DFT results

| Compound | Symmetry | Case | Theory | Remark | ω_max(Γ) [cm-1] |
|---|---|---|---|---|---|
| RaMgPH | P3m1 | - | PET-MAD-S 1.6 (machine-learned potential) | without LO-TO splitting | 1045 |
| LaSc₂Ga₃ | P4/mmm | +1.6% biaxial strain parallel to (001), zero out-of-plane strain | PET-OMAD-S (machine-learned potential) | without LO-TO splitting | 205 |